{"formula": "Cu2AuPSe4", "sg": "#121", "xc": "r²SCAN", "ΔH_f [eV/atom]": -0.1}
{"formula": "Ga3Bi", "sg": "#57", "xc": "r2SCAN+rVV10", "width of the photon-energy interval showing hyperbolic behaviour [eV]": 0.00, "CIELAB chroma": 3, "L*": 86, "color coordinate a*": 2, "CIE b*": -3, "minimum principal-axis plasma energy ħω_p,min [eV]": 0.97}
{"formula": "Li5Lu3HfPt12Be49Zn2", "sg": "Pmm2", "xc": "r²SCAN", "bulk modulus [GPa]": 148}
{"formula": "Sc4O3", "sg": "#139", "case": "no spin", "xc": "r²SCAN", "V/N [Å^3/atom]": 13}
{"formula": "ZrGeSi(130)", "sg": "#63", "xc": "r²SCAN", "surface formation energy [J/m²]": 1.4}
{"formula": "Rb2HgZn2GeTe6", "sg": "#15", "xc": "HSE", "calculated direct band gap [eV]": 1.27}
{"formula": "MgZnSeS", "sg": "P3m1", "xc": "HSE", "V/N [Å^3/atom]": 23}
{"formula": "MgHg2S3", "sg": "#44", "xc": "r2SCAN+rVV10", "net magnetization [μB per atom]": 0.0}
{"formula": "VB3(10-11)", "sg": "#166", "xc": "r²SCAN", "surface formation energy [J/m²]": 3.1}
{"formula": "Cs7B12H12", "sg": "#166", "case": "wavelength: 555, thickness: 200", "xc": "r2SCAN, for the best-conducting or the mean polarisation", "energy of the first plasmon for the polarisation of highest conductivity or averaged over polarisations [eV]": 1.97}
{"formula": "Ca2InGa2Si3O12F", "sg": "#11", "xc": "r²SCAN", "shear modulus μ [GPa]": 56, "Young modulus [GPa]": 145}
{"formula": "TlIn3S3", "sg": "#58", "case": "temperature: 300, mass of: Tl, mass: 114.8", "xc": "Boltzmann equation in r2SCAN+rVV10, with Tl's mass set to 114.8", "orientation-averaged phonon thermal conductivity at room temperature from the Boltzmann transport equation using r²SCAN and a modified mass for one element [W m-1 K-1]": 1.42, "r2SCAN Boltzmann-transport lattice thermal conductivity κ_l along the best-conducting direction at room temperature after mass substitution on one element [W m-1 K-1]": 2.27, "r2SCAN BTE phonon thermal conductivity κ_ph in the direction of poorest heat conduction at room temperature, with one element assigned a different mass [W m-1 K-1]": 0.79, "ratio of κ_ph along the most conductive direction to that along the least conductive at room temperature with one element assigned a different mass (Boltzmann transport, r²SCAN meta-GGA)": 2.87, "isotopically pure average lattice thermal conductivity at room temperature (r2SCAN, BTE, one element's mass changed) [W m-1 K-1]": 1.42, "average phonon linewidth-to-frequency ratio at room temperature from the r2SCAN Boltzmann transport equation with the mass of one element modified [%]": 2.50}